Computed values

formula; symmetry; case; theory; remark; total energy minus that of the P3m1 configuration in which 24% of pairs are unlike [meV atom⁻¹]
ScTi3Bi2P2; P3m1; P3m1 order with 26% unlike pairs; HSE06; doubtful: it includes the strain energy of another functional's geometry; -1.954